| compound | symmetry | case | method | remark | result |
|---|---|---|---|---|---|
| intermetallic Al<sub>3</sub>Ti | I4/mmm, no. 139 | isolated [110] nanowire with a diameter of 0.61 nm, made, D022 structure, 10 atoms per repeat, as Al7Ti3, 300 K, current along the wire | RPBE on rescaled r2SCAN geometries | not checked against measurements | Sharvin conductance at a Fermi-level offset of -0.2 eV 2.01 G₀; Sharvin conductance at a Fermi-level offset of -0.1 eV 2.17 G₀; Sharvin conductance at a Fermi-level offset of +0.1 eV 2.86 G₀; Sharvin conductance at a Fermi-level offset of +0.2 eV 2.55 G₀ |
| α-quartz SiO2 | P3221 | C on Si's site next to C on Si's site, charge +1, C1 symmetry, atom: the defect's C with the longer distance to its nearest O, with 3 O as neighbours | r²SCAN | - | highest local vibrational mode (LVM) frequency with only this atom allowed to move 1333 cm⁻¹; single-atom vibrational frequency along the axis of intermediate stiffness with all other atoms frozen 1276 cm⁻¹; ν̃_E (softest axis, all other atoms fixed) 677 cm⁻¹ |
| an O vacancy near the interface of HfO2/SiO2 on Si(001) | - | 0.3 Å into the Si from interface 1, the upper (001) face of Si against SiO2, total charge 0, reaction: Si-Si + NH3 → Si-NH2 + H-Si | HISS + transition-state theory with a kT/h prefactor | one path at one site in one model; not checked against measurements | lg(k<sub>f</sub>/s⁻¹), ZPE-corrected, at 125 °C -36.4; lg(k<sub>f</sub>/s⁻¹), ZPE-corrected, at 400 °C -16.0; log10 of the ZPE-corrected reverse rate constant in s⁻¹ at 125 °C -5.7; log10 of the ZPE-corrected reverse rate constant in s⁻¹ at 400 °C 2.1 |
| AsGaIn≡As• defect near the interface of Al<sub>2</sub>O<sub>3</sub> on As-ended In<sub>0.5</sub>Ga<sub>0.5</sub>As(001) | - | 1.4 Å into the In0.5Ga0.5As from interface 2, the lower As-terminated (001) face of In0.5Ga0.5As against Al2O3, total charge -1, reaction: As-H + H in a bond of the channel → bare As + H2 | HISS + transition-state theory with a kT/h prefactor | one path at one site in one model; the bonds that change differ from those named; not checked against measurements | lg(k<sub>f</sub>/s⁻¹), ZPE-corrected, at 125 °C -5.7; lg(k<sub>f</sub>/s⁻¹), ZPE-corrected, at 400 °C 2.1; log10 of the ZPE-corrected reverse rate constant in s⁻¹ at 125 °C -3.8; log10 of the ZPE-corrected reverse rate constant in s⁻¹ at 400 °C 3.2 |
| CO<sub>2</sub> adsorption complex on hydroxylated wz-ZnO(10-10) (3.0 terminal OH/nm², 3.0 bridging OH/nm², 3.0 H<sub>2</sub>O/nm²) | - | coverage 0.75 per nm², reacted: CHO3 (with OH from the surface, on Zn) | r2SCAN+rVV10 | not checked against measurements; other products may be lower | E<sub>ads</sub> for reactive adsorption from the gas phase (negative if exothermic) -0.62 eV |
| HfCl4 adsorbed on Ge(100)-(2×1), with one Cl on each dimer atom | - | coverage 0.78 per nm², intact | rev-vdW-DF2//r2SCAN+rVV10 | not checked against measurements | ΔE<sub>ads</sub> (negative means binding) -0.25 eV |
| bare amorphous HfO<sub>2</sub> substrate | - | reaction aniline → NHPh* + H* (by N-H scission), supercell area of 1.19 nm² | HSE06-D3(BJ)//r2SCAN+rVV10 | r2SCAN+rVV10 missed its lab check on barriers; one patch of a glass that a learned potential made | E<sub>TS</sub> − E<sub>IS</sub>, with the adsorbed state as initial state (IS) 0.66 eV; energy of the transition state with respect to the separated reactants -1.64 eV |
| CH<sub>2</sub> on Si(100)-(2×1) with each dimer atom capped by a single Cl | - | not dissociated, surface concentration 0.85E14 cm-2 | r2SCAN+rVV10 | not checked against measurements; distant slab atoms move, so it may depend on the cell's size; at best metastable, as a reacted form is lower in r2SCAN+rVV10 | ΔE<sub>ads</sub> (negative means binding) -1.66 eV |
| polar o-ZrO<sub>2</sub> co-doped with cation-site Al (6.25%) and anion-site F (3.12%) | - | zero stress, single Zr<sub>30</sub>Al<sub>2</sub>O<sub>62</sub>F<sub>2</sub> SQS, single domain, axis 1 ∥ long axis, axis 3 ∥ P (fluorite reference) | r²SCAN | not checked against measurements | C11 299 GPa; C22 374 GPa; C33 380 GPa; C23 128 GPa; C13 88 GPa; C12 114 GPa |
| clean ruthenium (0001) surface | - | ordered monolayer of the phosphonic acid C12H27O3P (R-PO(OH)2 → RPO3* + H2, R = dodecyl), molecular coverage 3.17 nm⁻², 1 per periodic cell | r2SCAN+rVV10 on rev-vdW-DF2 geometries | not checked against measurements | ΔE<sub>rxn</sub> per molecule (vs uncoated surface + gas, negative if favourable) -3.01 eV; work function of the unfunctionalized surface 5.17 eV |
| the first intermediate in the aqueous cleavage of the Ge-Si bond of GeH2(OH)-SiH3 (a cluster model of SiGe) by OH⁻ | - | 3 further explicit waters, etchant at 1 mol/L, associative path; at this point: adduct | B3LYP-D4/C-PCM | - | Ge–Si distance to the leaving group 2.394 angstrom |
| O interstitial in an amorphous Ga-Zn mixed oxide (Ga:Zn = 5:1 by moles of metal) | - | at a site where it rests at charge 0 as a peroxide ion, with O bonded to Ga at 1.90 Å, and O bonded to Ga at 1.92 Å, Ga at 2.01 Å, Fermi level at the conduction band minimum, against ½O2 | HSE06 | a learned potential made the glass; not checked against measurements, and a related check on crystals missed; a single hole may be bound too weakly; one site in one model | E<sub>form</sub>, charge state -1 0.03 eV |
| rutile SnO2 | P42/mnm | F on O's site next to a vacancy of Sn, charge -2, spin 1/2, about C1 symmetry, nucleus: Sn with 6 O at 1.93 to 2.12 Å, 2.1 Å from the atom with the most spin | r2SCAN on HSE06 geometries | - | spin density integrated over the atom's Voronoi cell -0.006 electrons |
| substitutional N at the O site in a-InGaZnO with In:Ga:Zn = 10:1:1 | - | In–O bond distances of 2.09, 2.15 and 2.18 Å at this oxygen site before the defect is introduced | HISS | a learned potential made the glass; not checked against measurements, and a related check on crystals missed; one site in one model | trap depth E<sub>c</sub> − E<sub>t</sub> (-/+) 0.81 eV; trap level E<sub>t</sub> − E<sub>v</sub> (-/+) 2.17 eV |
| glassy InGaZnO<sub>4</sub> | - | O atom (neighbours Ga at 1.86 Å (which has 4 O), Ga at 1.87 Å (4 O), Ga at 2.05 Å (5 O), Zn at 2.17 Å (4 O)), sample 7, generated by quenching, no defect introduced, smeared by 1 eV, energy axis anchored to the peak position measured for ZnO | r2SCAN with half a core hole | not checked against measurements; a learned potential made the glass | oxygen K-edge photoabsorption cross section at peak 1 of 2 1.20 Mb; O K-edge absorption cross section at the 2nd of 2 peaks 1.13 Mb |
| near-interface oxygen vacancy at SiO<sub>2</sub>/4H-SiC(11-20) | - | at a depth of 4.4 Å in amorphous SiO<sub>2</sub> from interface 1, 2-fold coordinated by Si | r²SCAN | one site in one model; shallow levels aren't counted | stable charge state across the 4H-SiC band gap 0.00 e |